We ran r²SCAN with spin-orbit coupling on Mg13ZnGe14Sb27P (space group P1) and found that its r2SCAN spin splitting at the conduction band minimum is 0.000 meV, its CBM k-linear spin-splitting strength (r2SCAN+SOC) is 0.22 eV Å, its proportion of Rashba-type spin texture at the CB edge calculated with r²SCAN is 42 %, its proportion of conduction band edge spin polarization along one axis, r2SCAN meta-GGA is 59 %, its r2SCAN overall share of conduction-band-edge spins along a single axis is 59 % and its valley splitting energy at the top of the valence band with the r2SCAN meta-GGA is 0.000 meV.
When Cu₁₆S₁₆Si₇Te₁₆TiZn₈ (space group P2, monoclinic) is calculated with r²SCAN with spin-orbit coupling, the r2SCAN spin splitting at the conduction band minimum is 0.000 meV, the CBM k-linear spin-splitting strength (r2SCAN+SOC) is 0.02 eV Å, the proportion of Rashba-type spin texture at the CB edge calculated with r²SCAN is 0.00 % and the valley splitting energy at the top of the valence band with the r2SCAN meta-GGA is 0.000 meV.
When Bi₂Cd₇Mg₁₆Te₂₃ (space group P1, triclinic) is calculated with r²SCAN with spin-orbit coupling, the r2SCAN spin splitting at the conduction band minimum is 298 meV, the CBM k-linear spin-splitting strength (r2SCAN+SOC) is 1.36 eV Å, the proportion of Rashba-type spin texture at the CB edge calculated with r²SCAN is 0.00 %, the proportion of conduction band edge spin polarization along one axis, r2SCAN meta-GGA is 55 %, the r2SCAN overall share of conduction-band-edge spins along a single axis is 55 % and the valley splitting energy at the top of the valence band with the r2SCAN meta-GGA is 0.000 meV.